Simulation summary

## La12Co6Ni (Im-3)
DFT (r2SCAN) results
average cobalt spin moment with its induced spin polarisation included: 0.60 μB

## SrBi2O4 (C2/m), O self-interstitial (O_i)
r2SCAN+rVV10 with HSE06 band edges results
classical energy barrier for hole capture by multiphonon emission at charge -1: 0.39 eV
PL band maximum ħω_max for radiative capture of a VBM hole in charge state -1: 1.18 eV

## IrAl3 (P42/mnm)
DFT (r2SCAN) results
EFG V_zz (Ir): 2.81 ×10²¹ V/m²
asymmetry parameter η of the Ir EFG tensor: 0.54
absolute value of the nuclear quadrupole coupling constant of iridium: 55.5 MHz
frequency of the uppermost Ir NQR line: 29.0 MHz

## Mg5AuIn2 (Pbam)
DFT (r2SCAN) results
EFG V_zz (Au): 8.28 ×10²¹ V/m²
asymmetry parameter η of the Au EFG tensor: 0.56
absolute value of the nuclear quadrupole coupling constant of gold: 109 MHz
frequency of the uppermost Au NQR line: 57.5 MHz

## Y2CoFeO6 (C2/m)
r2SCAN+U results
modulus of elasticity in shear: 70.8 GPa
elastic modulus (E): 189 GPa
negative ratio of transverse to axial strain: 0.33
ρ: 5.97 g/cm3
bulk modulus B: 182 GPa
universal elastic anisotropy index: 1.2

## MgCo2Al (P4/mmm)
r2SCAN+SOC results
magnetocrystalline anisotropy energy per unit volume: 2.20 MJ/m³
MCA energy: 0.36 meV per magnetic atom

## WO3 (Pbcn), interstitial Cu
r2SCAN with HSE06 band edges results
remark: further charges may be stable
E_CBM - E(+/2+): 0.48 eV

## K4Ru2OCl10 (I4/mmm)
r2SCAN+rVV10 shifted to the HSE06 gap results
n at 589 nm: 2.98

## SrIr2PdGa4 (R-3m)
DFT (r2SCAN) results
EFG V_zz (Ir): 1.76 ×10²¹ V/m²
asymmetry parameter η of the Ir EFG tensor: 0.00

## Sr5Ag (C2/m)
DFT (r2SCAN) results
density of states at the Fermi level: 0.77 per eV per atom
unenhanced Sommerfeld coefficient γ: 10.80 mJ/(mol K²)

## 6H-CdI2 (P3m1), electrons
HSE06+SOC results
highest power factor normalised by the relaxation time at 300 K: 9.3 ×10¹⁰ W/(m K² s)
highest power factor normalised by the relaxation time at 600 K: 26 ×10¹⁰ W/(m K² s)
highest power factor normalised by the relaxation time at 900 K: 48 ×10¹⁰ W/(m K² s)

## tetragonal GdVO4(100)/cubic PbTe(110) heterojunction
r2SCAN+rVV10 with HSE06 band edges results
remark: 4f levels left out; this method missed its lab check
conduction band lineup (GdVO4 measured from PbTe): 0.50 eV

## Mo2Si4O7(PO4)4 (P-1), at 300 K
r2SCAN+U results
phononic part of the thermal conductivity: 2.3 W/(m K)
lattice thermal conductivity κ_pure of isotopically pure material: 2.3 W/(m K)
phonon thermal conductivity κ_ph in grains of size 100 nm: 2.2 W/(m K)
lattice thermal diffusivity: 1.2 mm²/s
heat-capacity-weighted relative anharmonic linewidth (% of phonon frequency): 2.9

## CoPd4Au (Pmmm)
r2SCAN+SOC results
Au orbital moment for magnetization along the c axis: 0.011 μB

## LaPdIrO6 (P-31c)
DFT (r2SCAN) results
absolute value of the nuclear quadrupole coupling constant of iridium: 543 MHz
frequency of the uppermost Ir NQR line: 271 MHz

## cubic Ge(110)/cubic AlP(110) heterojunction
r2SCAN+rVV10 results
remark: this method missed its lab check
conduction band lineup (Ge measured from AlP): 0.14 eV

## F-43m HfPdSn(110) on P42/mnm FeGa3(101)
r2SCAN+rVV10 results
interface dipole barrier: 0.17 eV

## PdAu2Zn4 (Cmmm), 197Au Mössbauer spectrum
DFT (r2SCAN) results
quadrupole splitting ΔE_Q of Au: 1.19 mm/s
EFG V_zz (Au): 11.1 ×10²¹ V/m²
asymmetry parameter η of the Au EFG tensor: 0.19

## CsLaZnTe3 (Cmcm)
HSE06+SOC results
Seebeck coefficient S_a of the undoped material at 900 K: -338 uV/K
intrinsic Seebeck coefficient along the b axis at 900 K: 516 uV/K
c-axis Seebeck coefficient α_c (undoped, T = 900 K): -458 uV/K

## YScCo2Al (Imm2)
r2SCAN+SOC results
magnetocrystalline anisotropy energy per unit volume: 0.051 MJ/m³
MCA energy: 0.014 meV per magnetic atom

## 2H-BaNiO3, Y-for-Ba substitution (Y_Ba), in the growth that favours it most
r2SCAN with HSE06 band edges results
remark: further charges may be stable
formation energy ΔE_f with the Fermi level at the center of the bandgap: 1.45 eV

## Sc2SnO2 (I4/mmm)
DFT (r2SCAN) results
visible light transmittance of a 10 nm film: 49 %

## PdAuAl2 (P4/mmm)
DFT (r2SCAN) results
EFG V_zz (Au): -5.09 ×10²¹ V/m²
asymmetry parameter η of the Au EFG tensor: 0.00

## Sr2MgRhO6 (I4/m)
r2SCAN+SOC results
Rh orbital moment for magnetization along the c axis: 0.008 μB
μ_orb of Rh (spins ∥ a): 0.009 μB